First-principles data

## GaN(0001) surface with 3/4 of the topmost Ga atoms terminated by NH₂ and the remaining 1/4 by NH₃, surface Ga atom (bonded to 4 N; 1.9 Å below the surface's top heavy atom; one of 12 alike)
r2SCAN ΔSCF on r2SCAN+rVV10 geometries results
remark: its lab check passed, but had no case like this; the slab has an unscreened polarization field
final-state (screening) part of the Ga 2p3/2 shift (relative to the substrate's own line): 0.17 eV